Calculated properties

HSE06 on r²SCAN+rVV10 geometries run on freestanding (001)-oriented monoclinic HfO₂ (P21/c) thin film with a thickness of 6 cation layers, pristine surface, (2×1) cell (remark: not checked against measurements) finished: surface energy (mean of both faces) = 1.61 J/m2, energy relative to the bulk monoclinic (P21/c) phase = 442.0 meV per cation, magnitude of the difference between its faces' vacuum levels = 0.00 eV
optB88-vdW//rev-vdW-DF2 run on TiSi (Pnma), (011) surface, outer planes as cut: Si2/Si2/Ti2/Ti2 at depths of 0.0/0.6/1.4/2.1 Å, axes: 6.5 × 3.6 × 5.0 Å (remark: not checked against measurements) finished: surface energy (at mid-range chemical potentials) = 2.07 J/m2
one-shot HSE06 on r²SCAN+rVV10 orbitals and geometries run on freestanding (101)-oriented Hf₀.₅Zr₀.₅O₂ thin film 12 cation layers thick, cut from the ferroelectric orthorhombic Pca2_1 phase, spontaneous polarization along c, Hf and Zr on alternating atomic planes, 1 F⁻ per 37 Å² added at the positive surface with an equal number of O exchanged for F at the negative one (remark: not checked against measurements) finished: surface energy (mean of both faces, relative to the crystal and free HF and H2O at 0 K) = 0.97 J/m2, energy relative to the bulk monoclinic (P21/c) phase and free HF and H2O at 0 K = 251.8 meV per cation, energy of the crystal that it was cut from relative to the bulk monoclinic (P21/c) phase = 66.1 meV per cation, energy change from the bare film (per pair of charges put on the faces, taking up HF and giving off H2O, negative if favorable) = -4.278 eV, change in ionisation energy from the bare film (from the bulk band edge, mean of both faces) = 0.50 eV
r²SCAN on r²SCAN+rVV10 geometries run on theta-Al₂O₃ (001) slab model (space group C2/m, 4 cation layers, no substrate), indexed with a = 11.8 Å, b = 2.9 Å, c = 5.6 Å, no adsorbates (remark: not checked against measurements; it may have no barrier to the lower form; only metastable) finished: surface energy (mean of both faces) = 2.53 J/m2, energy relative to the bulk α (corundum, R-3c) phase = 730.2 meV per cation, magnitude of the difference between its faces' vacuum levels = 0.00 eV
one-shot HSE06 on r²SCAN+rVV10 orbitals and geometries run on a free-standing (011) film of 8 cation layers cut from polar orthorhombic (Pca21) ZrO2, polar axis c, at -3% biaxial strain, with 1 × (OH⁻ added on the positive face and H⁺ added on the negative face) per 36 Å² cell (remark: not checked against measurements; it may have no barrier to the lower form; only metastable) finished: surface energy (mean of both faces, relative to the equally strained crystal and free H2O at 0 K) = 0.99 J/m2, energy relative to the bulk monoclinic (P21/c) phase without strain and free H2O at 0 K = 403.8 meV per cation
one-shot HSE06 on r²SCAN+rVV10 orbitals and geometries run on freestanding (0001)-oriented film of wurtzite GaN (P63mc, 3 cation layers thick), (2×2) cell, F⁻(ads) on the + face, H⁺(ads) on the − face, 3 of each per 35 Å² (remark: not checked against measurements) finished: surface energy (mean of both faces, relative to the crystal and free HF at 0 K) = 0.16 J/m2, energy relative to the bulk wurtzite (P63mc) phase and free HF at 0 K = 59.8 meV per cation
one-shot HSE06 on r²SCAN+rVV10 orbitals and geometries run on a free-standing (110) film of 7 cation layers cut from zinc blende (F-43m) ZnO, indexed on a 4.5 × 4.5 × 4.5 Å cell, bare (remark: not checked against measurements) finished: surface energy (mean of both faces) = 1.03 J/m2, energy relative to the bulk wurtzite (P63mc) phase = 290.8 meV per cation, energy of the crystal that it was cut from relative to the bulk wurtzite (P63mc) phase = 22.6 meV per cation
LDA on r²SCAN+rVV10 geometries run on isolated slab of 6 cation layers cleaved from bulk brookite TiO₂ parallel to (001), hkl in the 9.2 × 5.4 × 5.1 Å cell setting, 1 H₂O/50 Å² adsorbed on each face (remark: the same calculation in r2SCAN+rVV10 missed its lab check) finished: surface energy (mean of both faces, relative to the crystal and free H2O at 0 K) = 0.76 J/m2, energy change from the bare film (per H2O taken up, negative if favorable) = -1.760 eV